Calculated properties

Calculations on intermetallic La2NiIr (P2_1/m, monoclinic) with DFT-r2SCAN yield a mean Bader basin volume (La) of 22.7 Å³, a mean Bader basin volume (Ni) of 20.4 Å³ and a mean Bader basin volume (Ir) of 27.9 Å³. Calculations on Mg4ZrPt15 (P4/mmm) with DFT-r2SCAN yield a field gradient Vzz (Zr) of -0.61 ×10²¹ V/m², a field gradient's asymmetry (Zr) of 0.00, a quadrupole coupling size (Zr) of 2.59 MHz and a highest NQR line (Zr) of 0.776 MHz.